Computed values

With r2SCAN shifted to the HSE06 gap, we obtain for Mg3WN4 (Pmn21) a refractive index at 589 nm (along a) of 2.25, a refractive index at 589 nm (along b) of 2.24 and a refractive index at 589 nm (along c) of 2.28.

With r2SCAN+rVV10 shifted to the HSE06 gap, we obtain for Bi2 Cs3 La1 S6 (C2/m, #12) a refractive index at 589 nm (perpendicular to the ab plane) of 2.57, a refractive index at 589 nm (along b) of 2.79 and a refractive index at 589 nm (along a) of 2.79.

With r2SCAN shifted to the HSE06 gap, we obtain for Pm6 S14 Si2 Zn1 (P3, #143) a refractive index at 589 nm (across c) of 2.68 and a refractive index at 589 nm (along c) of 2.66.

With r2SCAN+U shifted to the HSE06 gap, we obtain for Fe1 Mg1 O10 Si4 (P4/ncc, #130) a refractive index at 589 nm (across c) of 1.63 and a refractive index at 589 nm (along c) of 1.64.

With r2SCAN+rVV10 shifted to the HSE06 gap, we obtain for β-KBiP2Se6 a refractive index at 589 nm (at 19° from a) of 3.12, a refractive index at 589 nm (along b) of 3.20 and a refractive index at 589 nm (at 20° from c) of 3.21.

Calculations on Cl8 H2 Pb1 Sn1 (C2/m, #12) with r2SCAN+rVV10 shifted to the HSE06 gap yield a refractive index at 589 nm (along b) of 1.83, a refractive index at 589 nm (perpendicular to the bc plane) of 1.85 and a refractive index at 589 nm (along c) of 1.98.

Calculations on Cs2 Np1 O12 Ta3 (R-3m, #166) with r2SCAN shifted to the HSE06 gap yield a refractive index at 589 nm (across c) of 2.16 and a refractive index at 589 nm (along c) of 2.17.

Calculations on hexagonal lithium borohydride with r2SCAN shifted to the HSE06 gap yield a refractive index at 589 nm (across c) of 1.56 and a refractive index at 589 nm (along c) of 1.53.

With r2SCAN+rVV10 shifted to the HSE06 gap, we obtain for Ca2Bi10O17 (Cm) a refractive index at 589 nm (along c) of 2.44, a refractive index at 589 nm (perpendicular to the bc plane) of 2.48 and a refractive index at 589 nm (along b) of 2.55.

Calculations on Mn1 O9 Se3 (Cc, #9) with r2SCAN+U shifted to the HSE06 gap yield a refractive index at 589 nm (at 9° from a) of 1.82, a refractive index at 589 nm (at 31° from c) of 1.88 and a refractive index at 589 nm (at 16° from b) of 1.88.

With r2SCAN shifted to the HSE06 gap, we obtain for CsAtO3 (R3m) a refractive index at 589 nm (across c) of 2.26 and a refractive index at 589 nm (along c) of 2.05.

With r2SCAN shifted to the HSE06 gap with spin–orbit coupling, we obtain for C12H12BiI3N2 (P-1, #2) a refractive index at 589 nm (at 42° from a) of 2.00, a refractive index at 589 nm (at 20° from c) of 2.18 and a refractive index at 589 nm (at 48° from a) of 2.34.